Simulation summary

At the r²SCAN with HSE06 band edges level, Lu3Si5 on Si(001), with Au segregated at the interface (remark: this method failed its lab check) shows an n-type Schottky barrier height of 0.02 eV and a p-type Schottky barrier height of 1.10 eV. According to r²SCAN+rVV10 with HSE06 band edges, Au(111)/KCl(001) has an n-type Schottky barrier height of 3.84 eV. According to r²SCAN+rVV10 with HSE06 band edges, Fm-3m ErAs(100) on F-43m ZrCoBi(100) (remark: this method failed a lab check: a barrier's change between two metals on one substrate; 4f levels left out) has an n-type Schottky barrier height of 0.64 eV and a p-type Schottky barrier height of 0.65 eV. At the r²SCAN with HSE06 band edges level, TaSi2 on InAlP2(001) (remark: this method failed a lab check: a barrier's change between two contacts on one III–V crystal; this method failed a lab check: a barrier's change between two nitrides or other such compounds on Si or Ge) shows an n-type Schottky barrier height of 1.01 eV and a p-type Schottky barrier height of 1.22 eV. According to r²SCAN with HSE06 band edges, LaNi3 on InGaAs2(001) (remark: this method failed its lab check) has an n-type Schottky barrier height of -0.46 eV and a p-type Schottky barrier height of 0.98 eV. According to r²SCAN with hybrid band edges, amorphous Hf2Sc2O7 on GaP (remark: a learned potential made the glass; this method failed its lab check) has an electron tunneling barrier of 1.483 eV and a hole tunneling barrier of 2.359 eV. According to r²SCAN+rVV10 with HSE06 band edges, MoGe2(001) (Pnma) on an AlInP2(100) (P-4m2) [zincblende (110)] substrate (remark: this method failed a lab check: a barrier's change between two metals on one substrate) has an n-type Schottky barrier height of 1.13 eV and a p-type Schottky barrier height of 1.05 eV. According to r²SCAN with HSE06 band edges, ZrSi on Si(110), with Hf segregated at the interface (remark: this method failed its lab check) has an n-type Schottky barrier height of 0.29 eV and a p-type Schottky barrier height of 0.83 eV. At the r²SCAN with HSE06 band edges level, HfGe2 on diamond(001) (remark: this method failed its lab check) shows an n-type Schottky barrier height of 4.03 eV and a p-type Schottky barrier height of 1.27 eV. According to r²SCAN with HSE06 band edges, C49-TiSi2 on Si(110), with B segregated at the interface (remark: this method failed its lab check) has an n-type Schottky barrier height of 0.56 eV and a p-type Schottky barrier height of 0.56 eV. At the r²SCAN with hybrid band edges level, amorphous Zn0.8Ga0.2O1.1 on GaN (remark: a learned potential made the glass; this method failed a lab check: barrier for electrons) shows an electron tunneling barrier of -0.353 eV. According to r²SCAN+rVV10 with HSE06 band edges, NbB(010) (Cmcm) on a Mg3Nb6O11(01-12) (P-3m1) substrate (remark: this method failed a lab check: a barrier's change between two metals on one substrate) has an n-type Schottky barrier height of 0.43 eV and a p-type Schottky barrier height of 0.75 eV.